DFT results

Calculations on Ba4SbAsH2 [Imma] with mBEEF (remark: doubtful: it includes the strain energy of another functional's geometry) yield an energy of formation of -1.00 eV per atom.
With DFT (r2SCAN), we obtain for Cu2HgGeSe3Te [Cm] a lattice constant a of 8.349 Å, a lattice constant b of 8.326 Å and a lattice constant c of 6.980 Å.
With r2SCAN+rVV10, we obtain for neutral O_i in MnVP2O8F2 [P-1] (28-atom cell, from the pure elements) (remark: doubtful: it includes the strain energy of another functional's geometry) a defect formation energy of 1.88 eV.
Calculations on the (010) surface of Zr5NbC6 [C2/m] (14.7 Å film) with DFT (r2SCAN) yield a surface energy of 3.33 J/m².
With r2SCAN+D3(BJ), we obtain for the ScZr5N6(010) surface [C2/m] (4.8 Å film) a surface energy of 3.49 J/m².
Calculations on Cl_F (site 2 of 3) in Pd2F5 [P-1] (1 in 20) with AM05 yield a density of states within about 0.4 eV of the Fermi level of 0.509 states/eV per atom.
Calculations on the ZrIrAs(100) surface [Imm2] (4.1 Å film) with vdW-DF-cx (remark: doubtful: it includes the strain energy of another functional's geometry) yield a surface energy of 1.91 J/m².
Calculations on LaPtRhGe2 [P4/nmm] with DFT (PBEsol) (remark: without LO-TO splitting) yield a top optical phonon of 243 cm⁻¹.
Calculations on Co2ZnSn4 [R-3m] with GAM yield a density of states within about 0.4 eV of the Fermi level of 0.559 states/eV per atom.
With SOGGA, we obtain for Mn2Cl2BrI [Cm] a largest spin moment on one atom of 4.415 μB.
Calculations on the Cs2Hg3Ge2S8(001) surface [P-1] (8.5 Å film) with DFT (PBEsol) yield an ionization potential of 5.73 eV.
With hybrid DFT (HSE06), we obtain for the Pt5P2(001) surface [C2/c] (3.7 Å film) (remark: doubtful) a work function of 5.01 eV.
Calculations on Co_Pt in PtAl5 [I4/mcm] (1 in 4) with DFT (r2SCAN) (remark: doubtful) yield a density of states within about 0.4 eV of the Fermi level of 0.260 states/eV per atom.
Calculations on P_O (site 1 of 2) in CdBi2PbO6 [R3] (1 in 24) with optPBE-vdW yield a net spin moment of the cell of 0.999 μB and a largest spin moment on one atom of 0.249 μB.
With hybrid DFT (HSE06), we obtain for the RuIrPd(11-20) surface [P3m1] (4.1 Å film) (remark: doubtful: it includes the strain energy of another functional's geometry) a surface energy of 2.59 J/m².
Calculations on HfZr2S2Te2Se2 [Cm] with rVV10 yield an energy of formation of -1.26 eV per atom.